TPSS gives AlBTi3 [Pm-3m] (constrained to the Ti3AlC lattice) a D(E) averaged from about 0.2 eV below to about 0.2 eV above EF of 0.550 states/eV per atom.